DFT results

Crystal	Space group	Case	Functional	Result
NbNiRuSi₂	I4̄m2	in the ZrRuNiSi₂ lattice	LAK	DOS within ~0.2 eV of EF 0.497 states/eV per atom
CHfN₃V₃	P4mm	-	GFN1-xTB (tight binding)	lowest optical phonon frequency at Γ (imaginary shown as negative) 69.37 1/cm